crystal & space group & system & theory & bond length B-N (the shortest at the defect) [Å] \\
\hline
wurtzite GaN & P6$_{3}$mc & B–Ca complex (B$_{Ga}$–Ca$_{Ga}$), q = 0, point group Cs & HSE06 at r2SCAN's lattice & 1.442 \\